DFT results

| formula | symmetry | functional | remark | bulk modulus [GPa] |
|---|---|---|---|---|
| TaNbW₂Si₈ | No. 35 | PBEsol | - | 210 |
| Hg₂ZnSeTe₂ | No. 119 | PBE | - | 40 |
| ScTaO4 | I-4m2 | PBEsol | - | 177 |
| Ga₂Al₃PAs₄ | No. 119 | PET-MAD-S 1.6 (machine-learned potential) | - | 68 |
| LiPdAgIn | No. 216 | PBEsol | - | 99 |
| FeNbO₄ | No. 65 | MACE-MPA-0 (machine-learned potential) | not the ground state | 197 |
| TaNbN | P31m | PBEsol | - | 291 |
| Si₄GeSn₃ | No. 3 | PET-MAD-S 1.6 (machine-learned potential) | - | 62 |
| Sc₂InAlN₄ | No. 156 | PET-OMAD-S+D3(BJ) (machine-learned potential) | - | 148 |
| Mg₈SiGe₃ | No. 221 | PET-MAD-S 1.6 (machine-learned potential) | - | 56 |
| W₂MoSi₆ | No. 21 | PBEsol | - | 231 |
| Al₅AsSb₄ | No. 160 | PET-OMat-S (machine-learned potential) | - | 51 |
| KMg2Zn2AsO3 | Amm2 | SevenNet-0 (machine-learned potential) | - | 58 |
| NbWMoC₃ | No. 38 | PET-OMat-S (machine-learned potential) | - | 330 |
| ScInN2 | P3m1 | r2SCAN+D3(BJ)-ATM | - | 145 |
| BaSr₃F₄Cl₄ | No. 107 | SevenNet-l3i5+D3(BJ) (machine-learned potential) | - | 50 |